| Compound | Symmetry | System | Theory | Surface energy [J/m^2] |
|---|---|---|---|---|
| KHF2 | Pa-3 | (110) surface | r²SCAN+rVV10 | 0.25 |
| LaIr5 | P6/mmm | (10-10) surface | r²SCAN+rVV10 | 2.08 |
| Ca2AcPtGe2 | Pnma | (101)-oriented surface | r2SCAN | 0.54 |
| SrV2O6 | C2/m | (010) surface | r²SCAN+rVV10 | 0.65 |
| YCu2PbP2 | P-3m1 | (0001) surface | r2SCAN | 0.37 |
| Nb3Rh | Pm-3n | (110)-oriented surface | PBE | 2.65 |
| TaO(AsO4) | Pnma | (010)-oriented surface | r2SCAN | 1.15 |
| LiMgPtSb | F-43m | (110)-oriented surface | r²SCAN+rVV10 | 0.63 |
| LaNiAsO | P4/nmm | (112)-oriented surface, treated as non-magnetic | PBE | 0.98 |
| lead hydroxychloride | C2/m | (10-1)-oriented surface | r²SCAN+rVV10 | 0.35 |
| LaYTe3 | Pnma | (101) surface | r²SCAN+rVV10 | 0.61 |
| LaNiGe | P-6m2 | (10-12)-oriented surface, treated as non-magnetic | r2SCAN | 1.23 |
| LaNiAl | P-62m | (21-31)-oriented surface, treated as non-magnetic | r2SCAN | 1.16 |
| Li3YSb2 | P-3m1 | (0001)-oriented surface, a different cut | r²SCAN+rVV10 | 0.78 |
| LiLaGe | P-62m | (10-11)-oriented surface | PBE | 0.92 |
| SrPd3H | Pm-3m | (111)-oriented surface | r²SCAN+rVV10 | 0.87 |